First-principles data

According to PBEsol, a (010)-cut slab of barium tin chloride Ba₃SnCl₂ (roughly 10 angstroms thick, using the ordered phase's crystallographic axes) has a WF of 2.4 eV.

At the HSE06 level, a (001) film of Ta2Rh2In (about 8 Å thick (on the ordered crystal's own axes), with V for the outermost Ta) shows a WF of 3.4 eV.

At the PBEsol level, the (100) surface of IrCo4 (I4/m) (8.4 Å film) shows a WF of 4.7 eV.

According to HSE06, a (110) slab of intermetallic V₃Mo (Fm3̄m) (8.5 Å thick film) has a WF of 4.8 eV.